Simulation summary

β-Cr2N in P-31m, +3% uniaxial strain along [1-100] by r2SCAN meta-GGA -> mean transverse strain -0.911 %
Gd6CoTe2 in P-62m, -1% uniaxial strain along [0001] by GGA-PBEsol -> mean transverse strain 0.271 %
TlSe-type InGaSe2 in I4/mcm, +2.4% uniaxial strain along [110] by r2SCAN meta-GGA -> mean transverse strain -0.576 %
Bi4SSeTe4 in R3m, +2% uniaxial strain along [11-20] by r2SCAN+rVV10 -> mean transverse strain -0.690 %
Ta-Nb compound Ta5Nb4 in I4/mmm, -3% [001] uniaxial strain by r2SCAN meta-GGA -> mean transverse strain 1.139 %
Sn3Ge12Pb in P3m1, +1% [11-20] uniaxial strain by r2SCAN meta-GGA -> mean transverse strain -0.226 %
UNi2B2C in I4/mmm, +0.75% uniaxial strain along [110] by GGA-PBEsol -> mean transverse strain -0.184 %
scheelite-type PbWO4 in I41/a, +1% [001] uniaxial strain by HSE06 hybrid DFT -> mean transverse strain -0.281 %
YSi2 (yttrium silicide) in P6/mmm, -1% [0001] uniaxial strain by r2SCAN meta-GGA -> mean transverse strain 0.211 %
V2CrRuN4 in P3m1, -1.2% uniaxial strain along [1-100] by r2SCAN meta-GGA -> mean transverse strain 0.278 %
Ni12AlSi3 (nickel aluminum silicide) in P4/mmm, +3% [001] uniaxial strain by r2SCAN meta-GGA -> mean transverse strain -0.966 %
VSiC2 in P3m1, -0.5% [11-20] uniaxial strain by r2SCAN meta-GGA -> mean transverse strain 0.124 %
UPSe in P4/nmm, +0.8% [001] uniaxial strain by GGA-PBEsol -> mean transverse strain -0.221 %
Pd6Se (palladium selenide) in R-3m, -2% [1-100] uniaxial strain by r2SCAN meta-GGA -> mean transverse strain 1.009 %
Hf-Ni-Ga compound HfNiGa in P-62m, +2% [0001] uniaxial strain by r2SCAN meta-GGA -> mean transverse strain -0.729 %
Nb-Co-Cu compound Nb2CoCu in I4/mmm, -3% [110] uniaxial strain by r2SCAN meta-GGA -> mean transverse strain 0.828 %
Mg7MnO8 in P4/mmm, -1% uniaxial strain along [110] by r2SCAN meta-GGA -> mean transverse strain 0.200 %
InSbSSe2 in P3m1, -0.5% [11-20] uniaxial strain by r2SCAN+D3(BJ) -> mean transverse strain 0.188 %
LiH4PCO3 in P21/c, +1.2% [010] uniaxial strain by r2SCAN+D3(BJ) (remark: doubtful: the cell may not be fully relaxed) -> mean transverse strain -0.506 %
tetragonal CsPbBr3, -3% [001] uniaxial strain by HSE06 hybrid DFT -> mean transverse strain 0.894 %
ZrCr6Ge6 (zirconium chromium germanide) in P6/mmm, -2.25% [0001] uniaxial strain by r2SCAN meta-GGA -> mean transverse strain 0.505 %
In4BNP4 in R3m, -3.6% [0001] uniaxial strain by r2SCAN meta-GGA -> mean transverse strain 1.075 %
Ti3TaAl2N2 in P-3m1, -1.5% uniaxial strain along [11-20] by r2SCAN meta-GGA -> mean transverse strain 0.346 %
ordered Ba0.5Ca0.5AgAs in P-3m1, -0.75% [11-20] uniaxial strain by HSE06 hybrid DFT -> mean transverse strain 0.215 %